DFT results

According to PBEsol ΔSCF on r²SCAN+rVV10 geometries, a surface Ta atom (bonded to 5 N, and to O of the adsorbate; 0.6 Å below the adsorbate-free surface's top heavy atom) beside intact adsorbed iPrOH on distorted form of the adsorbate-free c-TaN(100) surface (surface coverage 0.65 nm⁻²) (remark: its lab check passed, but had no case like this; the thin slab distorts; the surface is metastable, as it has a lower form; the slab is probably too thin, so it may be 0.4 eV off) has a Ta 4f7/2 core-level shift with respect to the substrate line of -0.12 eV.